## In6Se5S (Cm)
PET-OMat-S+D3(BJ) (machine-learned potential) results
compression modulus: 27 GPa